DFT results

PET-OMAD-S (machine-learned potential) run on KSnH [Ama2] finished: average volume per atom = 26.6 Å³/atom
HISS run on chalcopyrite MgSnAs₂, same cell size and shape as CdSnAs₂ finished: calculated lowest direct band-gap energy E_dir = 1.582 eV